formula; system; theory; distance between the titanium solute and its closest nickel neighbor [Å]; distance between the titanium solute and its closest silicon neighbor [Å]; net atomic charge of the Ti solute (Bader) [e]; Voronoi volume of the Ti solute [Å³]
Ti substituting for Si at the (110) twin boundary in MnP-type NiSi; most stable site, one solute atom per 0.68 nm²; DFT (r2SCAN); 2.42; 2.49; 1.42; 12.9